Simulation summary

fluorite CdF2 (Fm-3m), +2.25% biaxial strain in the (001) plane, other dimensions held by PBE => strain energy per atom 7.836 meV per atom, average of the two in-plane principal stresses (tension taken as positive) 4.492 GPa
C (Fd-3m), +1% biaxial strain in the (001) plane by GFN1-xTB (tight binding) => strain energy per atom 4.089 meV per atom, average of the two in-plane principal stresses (tension taken as positive) 11.61 GPa
L10 AuCu (P4/mmm), +1% biaxial strain in the (001) plane by EAM (force field) => strain energy per atom 0.444 meV per atom, average of the two in-plane principal stresses (tension taken as positive) 0.458 GPa
rutile SnO<sub>2</sub>, ε<sub>biax</sub> = -3% in the (001) plane by AM05+SOC => strain energy per atom 21.69 meV per atom, average of the two in-plane principal stresses (tension taken as positive) -9.461 GPa
zinc-blende SiGe, ε<sub>biax</sub> = +1% in the (001) plane by PET-OMat-S (machine-learned potential) => strain energy per atom 1.652 meV per atom, average of the two in-plane principal stresses (tension taken as positive) 1.273 GPa
sphalerite ZnSe, ε<sub>biax</sub> = +2% in the (110) plane by WC => strain energy per atom 6.072 meV per atom, average of the two in-plane principal stresses (tension taken as positive) 2.369 GPa
MoP (P-6m2), uniaxially strained by +1.6% along [0001] by PET-OMAD-S (machine-learned potential) => strain energy per atom 3.017 meV per atom, longitudinal stress in uniaxial tension (+) or compression (−) 4.318 GPa
zinc-blende GaAs (F-43m), -1.5% biaxial strain in the (001) plane by PET-OMAD-S+D3(BJ) (machine-learned potential) => strain energy per atom 3.361 meV per atom, average of the two in-plane principal stresses (tension taken as positive) -1.635 GPa
MgBe<sub>2</sub>N<sub>2</sub> (P-3m1), uniaxially strained by +1% along [0001] by TPSS => strain energy per atom 0.869 meV per atom, longitudinal stress in uniaxial tension (+) or compression (−) 3.744 GPa
inverse perovskite LiBaF<sub>3</sub>, uniaxially strained by +1% along [001] by LDA => strain energy per atom 0.558 meV per atom, longitudinal stress in uniaxial tension (+) or compression (−) 1.484 GPa
fluorite-type PtAl2 (Fm-3m), +1.5% biaxial strain in the (110) plane by r2SCAN (remark: doubtful) => strain energy per atom 4.370 meV per atom
CdO (Fm-3m), +1.6% uniaxial strain along [111] by r2SCAN => strain energy per atom 1.484 meV per atom, longitudinal stress in uniaxial tension (+) or compression (−) 2.314 GPa
t-ZrO<sub>2</sub>, ε<sub>biax</sub> = +2% in the (001) plane by PBEsol => strain energy per atom 14.58 meV per atom, average of the two in-plane principal stresses (tension taken as positive) 10.64 GPa
fluorite-type AuIn<sub>2</sub>, ε<sub>biax</sub> = -3% in the (001) plane by r2SCAN (remark: doubtful) => strain energy per atom 10.19 meV per atom
WC-type NbN (P-6m2), -1% uniaxial strain along [11-20] by CHGNet 0.3.0 (machine-learned potential) => strain energy per atom 0.501 meV per atom, longitudinal stress in uniaxial tension (+) or compression (−) -0.965 GPa
CaC2-I (I4/mmm), +3% uniaxial strain along [110], other dimensions held by r2SCAN => strain energy per atom 4.310 meV per atom, longitudinal stress in uniaxial tension (+) or compression (−) 2.855 GPa
zinc-blende ZnO, ε<sub>biax</sub> = +2% in the (001) plane by Tersoff (force field) => strain energy per atom 3.554 meV per atom, average of the two in-plane principal stresses (tension taken as positive) 2.098 GPa
NaN<sub>3</sub> (R-3m), ε<sub>biax</sub> = +0.8% in the (0001) plane by PET-OMAD-S (machine-learned potential) => strain energy per atom 0.209 meV per atom, average of the two in-plane principal stresses (tension taken as positive) 0.295 GPa
stishovite (SiO2) (P42/mnm), +2% uniaxial strain along [100], other dimensions held by PET-OMAD-S (machine-learned potential) => strain energy per atom 3.969 meV per atom, longitudinal stress in uniaxial tension (+) or compression (−) 8.003 GPa
cubic BaF2 (Fm-3m), -3% biaxial strain in the (111) plane, other dimensions held by PET-OMat-S (machine-learned potential) => strain energy per atom 15.82 meV per atom, average of the two in-plane principal stresses (tension taken as positive) -4.354 GPa
2H-SiC (P6<sub>3</sub>mc), ε<sub>biax</sub> = -0.5% in the (10-10) plane by r²SCAN+rVV10 => strain energy per atom 1.029 meV per atom, average of the two in-plane principal stresses (tension taken as positive) -2.978 GPa
MgZnO<sub>2</sub> (R-3m), uniaxially strained by -1.6% along [1-100] by PET-OMAD-S (machine-learned potential) => strain energy per atom 1.943 meV per atom, longitudinal stress in uniaxial tension (+) or compression (−) -4.147 GPa
fcc Pd, ε<sub>biax</sub> = +0.75% in the (001) plane by MEAM (force field) => strain energy per atom 0.713 meV per atom, average of the two in-plane principal stresses (tension taken as positive) 1.015 GPa
hcp La, -2.25% biaxial strain in (10-10), no Poisson relaxation by PET-MAD-S 1.6 (machine-learned potential) => strain energy per atom 7.187 meV per atom, average of the two in-plane principal stresses (tension taken as positive) -1.323 GPa
zinc-blende BP (F-43m), +2.4% uniaxial strain along [111] by PET-OMat-S (machine-learned potential) => strain energy per atom 7.276 meV per atom, longitudinal stress in uniaxial tension (+) or compression (−) 8.289 GPa
zinc-blende InP, uniaxially strained by +0.75% along [001] by PBEsol => strain energy per atom 0.251 meV per atom, longitudinal stress in uniaxial tension (+) or compression (−) 0.436 GPa
InAlP2 (P-4m2), +2.4% biaxial strain in the (100) plane by PET-OMat-S (machine-learned potential) => strain energy per atom 11.85 meV per atom, average of the two in-plane principal stresses (tension taken as positive) 3.311 GPa
BeZnS2 (R3m), +1.5% uniaxial strain along [0001], other dimensions held by PBEsol => strain energy per atom 1.886 meV per atom, longitudinal stress in uniaxial tension (+) or compression (−) 2.613 GPa
rorisite (CaFCl), ε<sub>biax</sub> = +1.5% in the (001) plane by PET-OMat-S (machine-learned potential) => strain energy per atom 1.511 meV per atom, average of the two in-plane principal stresses (tension taken as positive) 0.933 GPa
ScInN<sub>2</sub> (P-4m2), ε<sub>biax</sub> = -1% in the (001) plane by PET-OMAD-S (machine-learned potential) => strain energy per atom 1.332 meV per atom, average of the two in-plane principal stresses (tension taken as positive) -1.454 GPa
Ti<sub>2</sub>CSn MAX phase, uniaxially strained by -1% along [0001] by PET-OMat-S (machine-learned potential) => strain energy per atom 1.369 meV per atom, longitudinal stress in uniaxial tension (+) or compression (−) -2.807 GPa
LaAuGe (P6<sub>3</sub>mc), ε<sub>biax</sub> = +1.5% in the (0001) plane by PBE => strain energy per atom 5.219 meV per atom, average of the two in-plane principal stresses (tension taken as positive) 2.178 GPa